Formula; Symmetry; Theory; Result
LaCu3Ni4O12; Im-3, No. 204; r2SCAN+U; net spin moment 0.20 μB per atom
C14H17ClN2OS2; P-1, No. 2; HSE; theoretical band gap Eg 4.01 eV
Na2CeCrF8; P-1, No. 2; r2SCAN+U; volume magnetization μ0M 0.28 T
La2Ni3Ga; Fmmm, No. 69; r²SCAN; "ε1 at 633 nm -6.9; imaginary part of the dielectric constant at a wavelength of 633 nm 22"